Simulation summary

Task: estimate the HSE06 ΔSCF on r2SCAN geometries result for an In atom (neighbours O at 2.12, 2.17, 2.20, 2.21 and 2.27 Å; H at 1.87 Å; nearest metal Zn at 2.92 Å; 1.87 Å from the defect) at interstitial H (charge -1; as H on metal; nearest metals In at 1.9 Å, In at 2.1 Å, Zn at 2.7 Å, Zn at 2.9 Å and In at 3.1 Å) in amorphous oxide with a metal composition of In:Ga:Zn = 5:1:6 (remark: not checked against measurements; a learned potential made the glass; usually not the lowest form at this charge; without the cell's charged background, about 0.2 eV higher per unit of positive charge).
Answer: In 3d chemical shift in binding energy, referenced to the average of all In sites in the defect-free film -0.19 eV